tetragonal ScNi5Al4 [P4/mmm, no. 123] by PET-OMat-S (machine-learned potential) → bulk modulus 142 GPa
triclinic Au3Ag2In2 [P-1, no. 2] by PET-MAD-S 1.6 (machine-learned potential) → bulk modulus 81 GPa
triclinic Ba8SiGeBr8 [P-1, no. 2] by PET-OMAD-S (machine-learned potential) → bulk modulus 12 GPa
ZrTaN3 [Pnma] by PBEsol → bulk modulus 278 GPa
Hf2Pd3Ag [P4mm] by PBEsol → bulk modulus 169 GPa
AcHO2 [P21] by PBEsol → bulk modulus 79 GPa
Mg3TaTi2Os6 [Cmmm] by PET-MAD-S 1.6 (machine-learned potential) → bulk modulus 164 GPa
triclinic Si3GeS4Se4 [P1, no. 1] by SevenNet-l3i5+D3(BJ) (machine-learned potential) → bulk modulus 15 GPa
Ta4CoIr3Ge4 [Pm] by PET-OMat-S (machine-learned potential) → bulk modulus 224 GPa
BeCdZn2S4 [Cm] by MACE-MPA-0+D3(BJ) (machine-learned potential) → bulk modulus 76 GPa
orthorhombic W2Ru4IrPt [Amm2, no. 38] by r2SCAN → bulk modulus 342 GPa
TiV3Mo4Pd4 [I4mm] by SevenNet-0 (machine-learned potential) → bulk modulus 170 GPa
orthorhombic Sc2RhPd [Immm, no. 71] by PBEsol → bulk modulus 138 GPa
hexagonal Mo3Ru2Ni [P-6m2, no. 187] by MACE-MPA-0 (machine-learned potential) → bulk modulus 274 GPa
rhombohedral CsRb2Ag3P2 [R-3m, no. 166] by PET-OMat-S (machine-learned potential) → bulk modulus 18 GPa
Pd4AlGaS6 [P1] by PET-MAD-S 1.6 (machine-learned potential) → bulk modulus 81 GPa
MnFe2Ni3 [C2/m] by MEAM (force field) → bulk modulus 176 GPa
hexagonal ZrAu2Al [P63/mmc, no. 194] by EAM (force field) → bulk modulus 96 GPa
rhombohedral InAl3As2Sb2 [R3m, no. 160] by PBEsol → bulk modulus 58 GPa
NbRuCu4 [F-43m] by PET-OMAD-S (machine-learned potential) → bulk modulus 199 GPa
orthorhombic MgZn4Se4Te [Imm2, no. 44] by PBEsol → bulk modulus 58 GPa
orthorhombic Y4As3Sb [Cmmm, no. 65] by PET-MAD-S 1.6 (machine-learned potential) → bulk modulus 69 GPa
hexagonal ZrRhAs [P-62m, no. 189] by r2SCAN → bulk modulus 182 GPa
BaGaAlSeS3 [Aem2] by PET-OMAD-S+D3(BJ) (machine-learned potential) → bulk modulus 37 GPa
Ba2Sr2Zn3F14 [P3] by SevenNet-0+D3(BJ) (machine-learned potential) → bulk modulus 63 GPa
monoclinic In4Ga2Sb5P [C2, no. 5] by PET-OMat-S (machine-learned potential) → bulk modulus 40 GPa
hexagonal VSn2 [P6222, no. 180] by PET-OMat-S (machine-learned potential) → bulk modulus 82 GPa
monoclinic Rb5H3Cl2 [C2/m, no. 12] by PET-OMAD-S+D3(BJ) (machine-learned potential) → bulk modulus 16 GPa
RuPt8 [I4/mmm] by PET-OMAD-S (machine-learned potential) → bulk modulus 277 GPa
tetragonal NbCo2Al3 [P4/mmm, no. 123] by SevenNet-l3i5 (machine-learned potential) → bulk modulus 164 GPa
RuNi2Cu [P-6m2] by PBEsol → bulk modulus 232 GPa
hexagonal Ca3Mg3In2Ga [P-62m, no. 189] by PET-OMat-S (machine-learned potential) → bulk modulus 36 GPa